Calculated properties

compound & system & method & remark & result \\
\hline
initially bare monoclinic HfO2(-111), then modified (added HF: 0.8 per nm²) & recoil ejection of Hf from the surface, kick along the outward normal to the Hf atom, which has 6 Hf-O and 1 Hf-F bonds to the surface and lies 1.71 Å below the highest atom, 1.31 nm² cell at 0 K, one trajectory after a recoil of 25.3 eV, the departing fragment being the kicked atoms with any ligands that hung on them, less any that have broken away & r2SCAN molecular dynamics & - & upward displacement of the departing fragment at t = 10.3 fs 0.53 Å; upward displacement of the departing fragment at t = 20.8 fs 1.04 Å; upward displacement of the departing fragment at t = 32.8 fs 1.56 Å; upward displacement of the departing fragment at t = 44.8 fs 2.02 Å; upward displacement of the departing fragment at t = 61.3 fs 2.53 Å; upward displacement of the departing fragment at t = 81.92 fs 3.00 Å \\
HfF4(-111) & reaction Hf(OCH3)2* + F* + Si(CH3)3(OCH3)(g) → Hf(OCH3)3* + SiF(CH3)3(g) at a top Hf atom (originally bonded to 6 F), 1.78 nm² supercell & rev-vdW-DF2//r2SCAN+rVV10 & not checked against measurements; a state may be metastable & ligand-uptake reaction energy -0.24 eV \\
hydroxylated MgO(111) with 13.1 μ-OH per nm² & reaction OH* + CF3COOH → O2CCF3* + H2O (surface group's replacement), 0.91 nm² supercell & ωB97M-V//r2SCAN+rVV10 & not checked against measurements; a barrierless path may exist; a higher saddle may lie on the way; a lower path may exist; the saddle covers only a later part of the step; the saddle covers only part of the step; the saddle may be that of another motion & reverse reaction barrier measured from an intermediate 1.17 eV \\
ZnO & S–vacancy defect pair (S_O–V_O), spin-polarized, total moment 0 μB at charge state +2 and 1 μB at charge state +1, not the lowest-energy structure but a metastable one at charge state +1 & r2SCAN + one-dimensional multiphonon theory with HSE06 coupling & one charge is never the lowest (negative U); from an extrapolated curve; near or past the s-wave limit, so it only shows fast capture; such values missed their lab check badly, and real capture can be far faster & electron trapping cross-section at room temperature, direct multiphonon mechanism, trap charge +2 before capture 8.8e-14 cm² \\
amorphous In-Zn oxide (In:Zn = 1:3) & O atom (bonded to 2 In and 2 Zn; 3.23 Å from the defect) at an O vacancy (charge 0; the missing O was bonded to 1 In and 3 Zn; nearest metals In at 1.7 Å, Zn at 1.8 Å, Zn at 2.1 Å, Zn at 2.5 Å and In at 3.3 Å) & HSE06 on r2SCAN geometries & such values missed their lab check; a learned potential made the glass; it may ionize in a larger cell; the sign means little, as η is near 1 & ¹⁷O quadrupolar coupling constant C_Q -2.40 MHz \\
thermal ALD of NiSi on Ni/Si-terminated NiSi(010) (axes b < a < c) from Ni(iPr-amd)2, then Si2H6 & doses: 10 Pa for 2 s then 100 Pa for 10 s, with 5 s purges, iPr-amd: N,N'-diisopropylacetamidinate & a mean-field microkinetic model on RPBE//rev-vdW-DF2 (worse than guessing on published processes) & this model missed its lab check; may include a sideways shift of the top layer, which this method favours; growth from the precursor alone may be false; the precursor already loosens a ligand as it lands; the model has no sink for the precursor's carbon, so any that stays limits growth; saturation is unsure, as dense layers rebuild the surface; no growth of NiSi; that may be false, as this functional puts deposition too far uphill & net per-cycle Ni growth at 100 °C 0.00 atoms/nm²; net per-cycle Si growth at 100 °C 0.00 atoms/nm²; net per-cycle Ni growth at 200 °C 0.00 atoms/nm²; net per-cycle Si growth at 200 °C 0.00 atoms/nm²; net per-cycle Ni growth at 300 °C 0.00 atoms/nm²; net per-cycle Si growth at 300 °C 0.00 atoms/nm² \\
W-for-Al substitution at the Σ11 (113) symmetric [1-10] tilt GB in Al3Sc (L1_2) & one solute per 1.11 nm² of boundary area & RPBE & not checked against measurements & solute-induced change in the work of separation per solute atom in the Rice-Wang model, lowest-energy site on either fracture surface (negative = embrittling) 0.25 eV \\
H-covered Ge(111) with one adatom bound to each topmost Ge & etch step (*Ge)SiH2Cl + HCl(g) → *GeH + SiH2Cl2(g) (HCl breaking the last Si-Ge back bond), cell area 1.25 nm² & r2SCAN+rVV10 & - & transition-state shift in the cell's outward dipole moment, referenced to the surface before the step -0.38 e Å; charge q on the reacting Ge at the TS geometry by Hirshfeld partitioning 0.07 e; charge q on the reacting Si at the TS geometry by Hirshfeld partitioning 0.29 e; charge q on the reacting Cl at the TS geometry by Hirshfeld partitioning -0.25 e; charge q on the reacting H at the TS geometry by Hirshfeld partitioning -0.03 e; post-reaction outward dipole of the simulation cell minus that of the pre-reaction surface (any gas-phase product excluded) 0.09 e Å \\
antipolar o-ZrO2 (Pbca) with uncompensated V_O on 1.56% of O sites & Zr32O63 supercell in its lowest-energy orientation, clamped to the 0% biaxially strained (111) plane of the polar phase & LDA & not checked against measurements & pseudocubic lattice parameter, shortest axis 4.998 Å; median of the three pseudocubic lattice parameters 5.020 Å; longest pseudocubic lattice constant 5.213 Å \\
gas-phase dissociative electron attachment e⁻ + WO2(OtBu)2 → WO2(OtBu) + OtBu⁻ & - & B2GP-PLYP-D3(BJ)//ωB97X-D3(BJ) & not checked against measurements & thermochemical reaction threshold ΔE(0 K) 3.20 eV \\
amorphous In-Ga-Zn oxide (In:Ga:Zn = 1:2:1) & O atom (bonded to 1 In, 1 Ga and 2 Zn; 3.27 Å from the defect) at interstitial H (charge +1; as a hydroxyl; nearest metals Ga at 2.5 Å, Ga at 2.5 Å, Zn at 2.9 Å, In at 3.0 Å and In at 4.0 Å) & r2SCAN & not checked against measurements; a learned potential made the glass; includes a lasting rearrangement of the glass; without the cell's charged background, about 0.2 eV higher per unit of positive charge; with the core hole its sign may differ & O 1s binding energy shift without final-state effects, relative to the O average in the defect-free film 0.29 eV; initial-state O 1s core-level shift (CLS) from the same atom's binding energy in the pristine structure 0.18 eV \\
low-density amorphous InGaZnO4 (5.53 g/cm³) & O atom (bonded to 2 In and 1 Ga; 3.10 Å from the defect) at an O vacancy holding one H (charge -1; as H on metal; the missing O was bonded to 3 In and 1 Zn; nearest metals Zn at 2.1 Å, In at 2.3 Å, In at 2.5 Å, In at 2.5 Å and In at 2.8 Å) & LAK on r2SCAN geometries & such values missed their lab check; a learned potential made the glass; it may ionize in a larger cell; metals trap two of the electrons, and in HSE06 such forms are almost never as stable as charge +1 & ¹⁷O quadrupolar coupling constant C_Q 4.76 MHz \\
α-quartz-type SiO2(10-10) with a vicinal silanol density of 7.6 per nm² & adsorbed product of the step O-H* + SiH3(NiPr2) → O-SiH3* + HNiPr2, adsorbed at a surface density of 0.76 × 10¹⁴ per cm² & r2SCAN on r2SCAN+rVV10 geometries & the product may have lower forms & vacuum level (VL) shift due to the adsorbate, referenced to the adsorbate-free surface -0.13 eV \\
the reaction Ni(CO)4* → Ni(CO)3* + CO* on Si-terminated NiSi2(111) precovered with 15.6 Si per nm² & 1.15 nm² cell & RPBE//rev-vdW-DF2 & - & reverse activation barrier from the separately adsorbed products 0.73 eV; TS energy vs. gas-phase reactant 1.26 eV \\
orthorhombic Sb2Se3 & Al interstitial defect (Al_i), Δμ_i = 0 for all elements, relative to the elemental phases & r2SCAN+rVV10 with HSE06 band edges & a lower state may be missing; not checked against measurements & defect formation energy E^f for a mid-gap Fermi level -0.85 eV; q minimizing the formation energy E_f(q) at E_F = E_g/2 above the VBM 3 e \\
bare Co(0001) slab & surface Co atom (bonded to 9 Co, and to Co of the adsorbate; 0.1 Å below the adsorbate-free surface's top heavy atom; one of 2 alike) beside intact adsorbed CoCp2, adsorbed at a surface density of 1.19 × 10¹⁴ per cm² & PBEsol ΔSCF on r2SCAN+rVV10 geometries & its lab check passed, but had no case like this; partly dissociated, with a bond stretched by over 18%; its calibration, in a metal, may not carry over; at best metastable, as a reacted form is lower; about the mean of a spin-split line & BE(Co 2p3/2) relative to the Fermi edge with single-line experimental calibration 778.37 eV \\
zircon (ZrSiO4) & Al–H defect pair (Al_Si–H_i), charge +1, spin 1/2, about C1 symmetry, nucleus: O with 1 Si at 1.63 Å and 2 Zr at 2.13 to 2.34 Å, 2.68 Å from the atom with the most spin & HSE06 & - & isotropic ¹⁷O hyperfine constant A_iso -10.0 MHz; electron–nuclear dipolar coupling constant T for ¹⁷O (A∥ = A_iso + 2T) -10.5 MHz; e²qQ/h for ¹⁷O 3.10 MHz; EFG asymmetry parameter η 0.63; local spin population from Voronoi analysis 0.058 electrons; s-orbital spin population in the atom's PAW sphere 0.002 electrons \\
Al(CH3)3 adsorbed at 7.3 Br nm⁻² precoverage on the Al-terminated γ-TiAl(110) surface & supercell area of 1.37 nm² & rev-vdW-DF2 & the surface itself rearranges; an adsorbed state may be short-lived; it may split as it lands; the layer has a lower arrangement that the search missed; may include a further rebuilding of the surface & shortest C-Al distance (adsorbate C, surface Al) 2.05 Å; longest intra-adsorbate Al-C bond length 2.33 Å \\
F-terminated Si0.5Ge0.5(100)-(2×1) surface with one F per dimer atom & etch step (*Si)GeF3 + F2(g) → *SiF + GeF4(g) (F2 breaking the last Ge-Si back bond; once the site has reacted with 2 F2), four-coordinate germanium site, initial bond distances 1.70, 1.74 and 1.75 Å to fluorine and 2.38 Å to silicon, 1.22 nm² cell & ωB97M-V//r2SCAN+rVV10 & not checked against measurements; one random arrangement of the alloy & adsorption energy of the reactant in the initial state, negative when bound -0.13 eV \\
solution-phase reaction HCl + Zn(OH)(SH)(H2O)2 → H2S + ZnCl(OH)(H2O)2 (solvent: water) & non-ionized species at 1 mol·L⁻¹ in pure water, solvent not modeled explicitly & PBE0-D3(BJ)/SMD//B3LYP-D4 & checked against only a few measurements & reaction Gibbs energy Δ_rG at 25 °C -54.1 kJ mol⁻¹ \\
amorphous In-Ga-Zn oxide (In:Ga:Zn = 5:1:6) & O atom (bonded to 1 In and 3 Zn; 3.43 Å from the defect) at an O vacancy holding one H (charge +1; as H on metal; the missing O was bonded to 1 In and 2 Zn; nearest metals Zn at 1.9 Å, Zn at 2.0 Å, In at 2.3 Å, Zn at 2.8 Å and Zn at 3.1 Å) & LAK on r2SCAN geometries & such values missed their lab check; a learned potential made the glass; includes a lasting rearrangement of the glass & ¹⁷O quadrupolar coupling constant C_Q 1.92 MHz \\
clean rutile GeO2 (110) surface & ordered monolayer of the amine C18H39N (R-NH2 → RNH2*, R = octadecyl), 3.74 × 10¹⁴ molecules/cm², 2 per cell & optB88-vdW on rev-vdW-DF2 geometries & not checked against measurements; sensitive to the slab's thickness & energy of reaction per attached molecule starting from the unfunctionalised substrate and the gas (negative if downhill) -3.61 eV \\
Si3Ge (P-4m2) with C on 1.04% of the Si sites (3.8×10²⁰ cm⁻³) & ordered alloy, periodic array of neutral dopants, site beside 4 Si, at the undoped r2SCAN lattice, site symmetry -42m, no spin-orbit coupling & r2SCAN & the same calculation in HSE06 missed its lab check; another form is close in energy, and other methods may prefer it & calculated doped-minus-undoped band gap difference using the host-like band edges -0.019 eV \\
a single Mg adatom at an A step (with a square microfacet) of Rh(111) & - & transition-state theory on RPBE with PBEsol's prefactor & the same calculation in r2SCAN+rVV10 missed its lab check on barriers; only a scale, as the barrier is under 3 kT & single-path rate of terrace migration by hopping at 100 °C 2.2e+11 s⁻¹; single-path rate of terrace migration by hopping at 250 °C 4.4e+11 s⁻¹; single-path rate of terrace migration by hopping at 400 °C 6.6e+11 s⁻¹ \\